Simulation summary

MACE-MPA-0+D3(BJ) (machine-learned potential) gives Y2LuAlS6 (R3) a C44 of 36.56 GPa, a Poisson's ratio (Voigt–Reuss–Hill average) of 0.339, a polycrystalline longitudinal elastic wave velocity v_l of 5.253 km s⁻¹, a polycrystalline transverse sound velocity of 2.596 km s⁻¹ and a Debye temperature derived from elastic moduli of 310.5 K.